First-principles data

DFT (r2SCAN) run on PbSi7 (space group Pm, No. 6), using the GeSi7 cell parameters finished: mean density of states in a window of roughly ±0.2 eV centred on E_F = 0.061 states/eV per atom
DFT (r2SCAN) run on GaAlNSb (space group P3m1) finished: mean density of states in a window of roughly ±0.2 eV centred on E_F = 0.271 states/eV per atom
DFT (PBE) run on HfMoN2 (space group P-6m2, No. 187), (10-10) in-plane biaxial strain of +1.6%, no out-of-plane cell relaxation finished: mean density of states in a window of roughly ±0.2 eV centred on E_F = 0.275 states/eV per atom, Fermi velocity averaged over the Fermi surface = 2.279 10⁵ m/s
DFT-LDA run on Pt2IrAg (space group C2/m, No. 12), using the Ru2IrAg cell parameters finished: mean density of states in a window of roughly ±0.2 eV centred on E_F = 1.277 states/eV per atom, Fermi velocity averaged over the Fermi surface = 2.950 10⁵ m/s
LDA (VWN) run on HfMoS4, nanosheet, biaxially strained in plane by +2.25% finished: mean density of states in a window of roughly ±0.2 eV centred on E_F = 0.556 states/eV per atom
DFT (PBEsol) run on Cu2AgSn (space group Fm-3m, No. 225), (001) in-plane biaxial strain of +2.25%, no out-of-plane cell relaxation finished: mean density of states in a window of roughly ±0.2 eV centred on E_F = 0.225 states/eV per atom, Fermi velocity averaged over the Fermi surface = 11.81 10⁵ m/s, strain energy = 10.50 meV per atom, mean in-plane stress σ_∥ (positive = tensile) = 4.796 GPa
DFT (PBE) run on OsIrGe (space group P4/nmm) finished: mean density of states in a window of roughly ±0.2 eV centred on E_F = 1.051 states/eV per atom
r2SCAN+rVV10 run on HfPdSe4 (space group P2/m, No. 10) (remark: doubtful) finished: mean density of states in a window of roughly ±0.2 eV centred on E_F = 0.138 states/eV per atom
DFT (r2SCAN) run on RuCoAl2 (space group P4/mmm, No. 123) finished: mean density of states in a window of roughly ±0.2 eV centred on E_F = 0.467 states/eV per atom, Fermi velocity averaged over the Fermi surface = 4.574 10⁵ m/s
DFT-LDA run on Au3Ag2Sn (space group C2/m, No. 12), +2.4% isotropic strain within the (001) plane finished: mean density of states in a window of roughly ±0.2 eV centred on E_F = 0.266 states/eV per atom, mean in-plane stress σ_∥ (positive = tensile) = 4.396 GPa
WC run on Fe (space group Fm-3m) finished: mean density of states in a window of roughly ±0.2 eV centred on E_F = 1.608 states/eV per atom, Fermi velocity averaged over the Fermi surface = 3.787 10⁵ m/s
optB88-vdW run on InSbS4 (space group Cmmm, No. 65), under 6 GPa (remark: doubtful) finished: mean density of states in a window of roughly ±0.2 eV centred on E_F = 0.157 states/eV per atom
DFT (r2SCAN) run on NbTi3Si2Ge2 (space group Pmmm), -1% uniaxial strain along [001] finished: mean density of states in a window of roughly ±0.2 eV centred on E_F = 0.534 states/eV per atom, strain energy = 0.649 meV per atom, stress along the uniaxial loading direction (positive for tension) = -1.455 GPa
GFN1-xTB (tight binding) run on SiGe2C (space group P-4m2, No. 115), +0.5% [100] uniaxial strain finished: mean density of states in a window of roughly ±0.2 eV centred on E_F = 0.091 states/eV per atom, strain energy = 0.146 meV per atom, stress along the uniaxial loading direction (positive for tension) = 0.565 GPa
LAK run on Pb3Si (space group P3m1, No. 156) finished: mean density of states in a window of roughly ±0.2 eV centred on E_F = 0.277 states/eV per atom
WC run on Ni2GeSi (space group Pmc21) finished: mean density of states in a window of roughly ±0.2 eV centred on E_F = 0.292 states/eV per atom
r2SCAN+rVV10 run on TaN (space group P-62m), +0.75% biaxial strain in the (10-10) plane finished: mean density of states in a window of roughly ±0.2 eV centred on E_F = 0.087 states/eV per atom
DFT (PBEsol) run on Ni6SbSe2 (space group I4mm, No. 107), using the Ni6SbTe2 cell parameters finished: mean density of states in a window of roughly ±0.2 eV centred on E_F = 0.879 states/eV per atom
SCAN run on VRuSi (space group F-43m, No. 216) finished: mean density of states in a window of roughly ±0.2 eV centred on E_F = 1.380 states/eV per atom, Fermi velocity averaged over the Fermi surface = 2.471 10⁵ m/s
rev-vdW-DF2 run on 1T-palladium disulfide finished: mean density of states in a window of roughly ±0.2 eV centred on E_F = 0.328 states/eV per atom, Fermi velocity averaged over the Fermi surface = 4.390 10⁵ m/s, unscreened plasma energy averaged over polarisation directions = 3.416 eV, bare in-plane plasma frequency ω_p,ab = 3.543 eV, ħω_p,c = 3.145 eV, ρ × λ (directional average) = 20.59 10⁻¹⁶ Ω m²
DFT (PBEsol) run on NbSi4C5 (space group R3m, No. 160) finished: mean density of states in a window of roughly ±0.2 eV centred on E_F = 0.254 states/eV per atom
TPSS run on TiW (space group Cmmm, No. 65), +0.8% isotropic strain within the (010) plane finished: mean density of states in a window of roughly ±0.2 eV centred on E_F = 1.403 states/eV per atom, Fermi velocity averaged over the Fermi surface = 3.939 10⁵ m/s
AM05 run on face-centered cubic ruthenium metal finished: mean density of states in a window of roughly ±0.2 eV centred on E_F = 1.036 states/eV per atom, Fermi velocity averaged over the Fermi surface = 6.990 10⁵ m/s
DFT (PBE) run on HfZr4CN4 (space group R-3m, No. 166), +4.5% [0001] uniaxial strain finished: mean density of states in a window of roughly ±0.2 eV centred on E_F = 0.281 states/eV per atom